DFT results

Measurements on BaTi4O9 (Pmmn) find a band gap of 3.7 eV. With hybrid DFT (HSE06), we obtain for barium tetratitanate (Pmmn, orthorhombic) a calculated band gap E_g of 4.4 eV.